Simulation summary

crystal  symmetry  system  theory  specific surface energy [J/m²]
half-Heusler MnPtSn  F$\bar{4}$3m  (110) surface plane  r2SCAN  1.18
Nb$_3$N$_2$  R$\bar{3}$c  (11$\bar{2}$3) surface plane  r2SCAN  2.21
LaPdPtGa$_2$  P4/nmm  (101) surface plane  r2SCAN  1.26
Sc$_2$Fe$_3$Al  P6$_3$/mmc  (10$\bar{1}$1) surface plane  r2SCAN  1.96
scheelite-type BaWO$_4$  -  (101) surface plane  r2SCAN  0.55
ZrFe$_6$Sn$_6$  P6/mmm  (0001) surface plane  r2SCAN  0.99
Rb$_3$BAs$_2$  C2/c  (010) surface plane  r2SCAN  0.22
Fe3Co  P-6m2  (0001) surface  r2SCAN  2.18